Simulation summary

NbZrSnSe6 (space group R3) by HSE06 -> calculated band gap 0.00 eV
B2 MnPd (space group Pm-3m), +2.4% biaxial strain in the (001) plane by rev-vdW-DF2 (remark: not the ground state) -> net magnetic moment μ 2.22 μB per atom
LiYTeSe (space group R3m) by r2SCAN -> min. optical phonon freq. at Γ (imag. as negative) 100.7 cm⁻¹, orientationally averaged electronic relative permittivity εr,∞ 6.822, directionally averaged long-wavelength refractive index 2.612, refractive index difference ne − no -0.269
SrMg5 intermetallic (space group P6/mmm) by PBEsol -> min. optical phonon freq. at Γ (imag. as negative) 52.55 cm⁻¹